First-principles data

compound; symmetry; method; V/N [Å³ per atom]
monoclinic TiHf2S6; C2/m, #12; r2SCAN+D3(BJ); 21.2